Calculated properties

With r2SCAN ΔSCF on r2SCAN+rVV10 geometries, we obtain for a surface N atom (bonded to 2 Si, and to F of the adsorbate; accepting an H bond from O; 1.4 Å below the adsorbate-free surface's top heavy atom) beside reacted F2 (split into HF (with H from the slab, with no bond to the surface) and F (on N)) on β-Si3N4(0001) surface with 6.0 OH and 6.0 NH groups per nm² (adsorbed at a surface density of 0.67 × 10¹⁴ per cm²) (remark: its lab check passed, but had no case like this; the surface is metastable, as it has a lower form; other products may be lower; less sure, as electrons probably drifted into a level that the hole pulls down) a binding energy Eb of the nitrogen 1s level with respect to the vacuum level of the surface without adsorbates (calibrated to one measured line) of 405.28 eV, a N 1s binding energy shift relative to the substrate peak of 2.45 eV and a N 1s XPS shift due to final-state effects, measured from the substrate's own peak of 0.30 eV.